First-principles data

Task: estimate the rVV10 result for Cl3 Hg1 Tl1 (Pnma, No. 62).
Answer: volume per atom 27.5 Å³ per atom